Task: estimate the MVS result for an Au-for-Cu substitution in monoclinic Mg5CuO6 (C2/m, #12) (1 in 4) (remark: doubtful: a missing or small moment may come from starting with too little spin, or none).
Answer: total spin magnetic moment of the cell 2 μ_B

Q: What does hybrid DFT (HSE06) give for monoclinic Ba2Cu2O3 (C2/m, #12)?
A: The volume is 21 Å3/atom.

Task: estimate the TPSS result for a neutral Sn vacancy (site 1 of 6) in Sn6GeSi3 (R3m) (30-atom cell, from the pure elements) (remark: doubtful: it includes the strain energy of another functional's geometry).
Answer: defect formation enthalpy ΔH_f 2.3 eV

Task: estimate the TASK result for a (101) slab of CaCoSb2 (about 8 Å thick (on the ordered crystal's own axes)).
Answer: DOS near E_F (about ±0.2 eV) 0.555 states/eV per atom and spin polarization near E_F -15.36 %

Q: What does DFT (LDA) give for monoclinic W2CoNi (C2/m, #12)?
A: The DOS near E_F (about ±0.2 eV) is 1.052 states/eV per atom and the Fermi-surface average of v_F is 3.360 10⁵ m/s.

Task: estimate the SevenNet-0 (machine-learned potential) result for a neutral Si interstitial in SnGe10Si (Cm) (36-atom cell, from the pure elements).
Answer: defect formation enthalpy ΔH_f 1.6 eV

Task: estimate the DFT (PBEsol) result for the (110) surface of orthorhombic Mg4La2AuAg (Amm2, #38) (4.0 Å film).
Answer: specific surface energy 1.0 J m⁻²

Q: What does hybrid DFT (HSE06) give for an Ag-for-Rh substitution in rhombohedral La2Rh3Ni (R-3m, #166) (1 in 12)?
A: The DOS near E_F (about ±0.4 eV) is 0.494 states/eV per atom.

Task: estimate the vdW-DF2 result for the (110) surface of tetragonal CoNi3 (P4/mmm, #123) (3.5 Å film).
Answer: work function Φ 4.6 eV

Task: estimate the r2SCAN+SOC result for neutral antisite P on the Pd sublattice in tetragonal SrPd2GeP (I4mm, #107) (25-atom cell).
Answer: DOS near E_F (about ±0.4 eV) 0.384 states/eV per atom

Task: estimate the HSE12 result for a (010) slab of PtPd4Bi (about 8 Å thick (on the ordered crystal's own axes)).
Answer: DOS near E_F (about ±0.2 eV) 0.357 states/eV per atom

Q: What does DFT (PBEsol) give for a (100) slab of InBiS2 (about 12 Å thick (on the ordered crystal's own axes), with Se for the outermost S) (remark: doubtful)?
A: The work function Φ is 4.5 eV.

Q: What does hybrid DFT (HSE06) give for a neutral vacant Si site (site 3 of 3) in trigonal NbWSi3C5 (P3m1, #156) (40-atom cell)?
A: The DOS near E_F (about ±0.4 eV) is 0.249 states/eV per atom.

Task: estimate the DFT (r2SCAN) result for a neutral vacant Ge site (site 3 of 10) in trigonal Ge10Si3C3 (P3m1, #156) (48-atom cell, from the pure elements) (remark: doubtful: a label or description may not fit the structure that was computed).
Answer: defect formation enthalpy ΔH_f 0.6 eV

Task: estimate the DFT (PBEsol) result for Cu4Al (P21/m).
Answer: volume 12 Å3/atom

Q: What does DFT (PBEsol) give for the (100) surface of tetragonal LaIrSn3 (I4mm, #107) (11.9 Å film)?
A: The specific surface energy is 0.9 J m⁻².

Q: What does PBEsol+DMFT give for a (100) slab of AgNiO2 (about 10 Å thick (on the ordered crystal's own axes), with Se for the outermost O)?
A: The maximum long-time d-shell magnetic moment in the paramagnetic phase is 1.435 μ_B and the highest instantaneous on-site magnetic moment of the d electrons is 1.649 μ_B.

Q: What does hybrid DFT (HSE06) give for an In-for-Cd substitution in monoclinic MgCd2ZnO4 (C2/m, #12) (1 in 8)?
A: The substitution energy is 0.2 eV.

Task: estimate the HSEsol result for a Rb-for-Ba substitution in orthorhombic BaCd2 (Imma, #74) (1 in 8).
Answer: DOS near E_F (about ±0.4 eV) 0.616 states/eV per atom

Task: estimate the HSEsol result for the (100) surface of tetragonal TaNb2Ge2 (P4/mbm, #127) (3.4 Å film).
Answer: work function Φ 4.4 eV

Task: estimate the AM05 result for neutral O at an interstitial site in triclinic Sn3Si4C3 (P1, #1) (30-atom cell).
Answer: DOS near E_F (about ±0.4 eV) 0.172 states/eV per atom

Task: estimate the DFT (LDA) result for a neutral vacant Cl site (site 1 of 3) in monoclinic MoOCl3 (C2, #5) (30-atom cell, from the pure elements) (remark: doubtful: it includes the strain energy of another functional's geometry).
Answer: defect formation enthalpy ΔH_f 3.2 eV

Task: estimate the DFT (PBEsol) result for a Bi-for-Ge substitution in a sheet of TaGeTe4 (1 in 6).
Answer: substitution energy 0.6 eV

Q: What does DFT (r2SCAN) give for a W-for-Nb substitution in monoclinic NbVSb4 (Cm, #8) (1 in 6)?
A: The DOS near E_F (about ±0.4 eV) is 0.342 states/eV per atom.

Q: What does HSE06+BSE give for trigonal BaTa2O6 (P-31m, #162)?
A: The binding energy E_bind of the lowest momentum-direct exciton is 1.135 eV, the lowest bright exciton energy is 4.933 eV and the index of refraction at 589 nm (excitons included) is 2.083.

Task: estimate the DFT (PBEsol) result for neutral antisite Pt on the Fe sublattice in tetragonal TaFePt2 (I4/mmm, #139) (36-atom cell).
Answer: DOS near E_F (about ±0.4 eV) 0.597 states/eV per atom, spin polarization near E_F -43.03 %, total spin magnetic moment of the cell 17.7 μ_B and largest local magnetic moment (spin contribution) 2.290 μ_B

Q: What does PET-OMAD-S+D3(BJ) (machine-learned potential) give for triclinic GaAl5GeBN8 (P1, #1) (close pair)?
A: The binding energy E_b of the defect pair (negative for attraction) is 1.689 eV.

Task: estimate the DFT (LDA) result for Zn substituting for Al in GaAl2BP4 (Amm2) (1 in 8) (remark: doubtful: it includes the strain energy of another functional's geometry).
Answer: substitution energy 1.2 eV

Task: estimate the WC result for tetragonal Ag4Sn (I4/m, #87).
Answer: DOS near E_F (about ±0.4 eV) 0.278 states/eV per atom

Q: What does hybrid DFT (HSE06) give for a neutral native Zn interstitial in orthorhombic Cd3ZnSe2Te2 (Amm2, #38) (32-atom cell)?
A: The greatest distance moved by any host atom is 0.365 Å.

Q: What does DFT (PBEsol) give for a Co-for-Pt substitution in tetragonal Sr2PtH4 (I4/mmm, #139) (1 in 5) (remark: doubtful: differences from other cells or methods may come from unequal k-meshes, smearings or other settings)?
A: The largest local magnetic moment (spin contribution) is 0.951 μ_B.

Q: What does DFT (r2SCAN) give for La4Br5Cl (C2/m)?
A: The shortest interatomic distance d_min is 2.794 Å.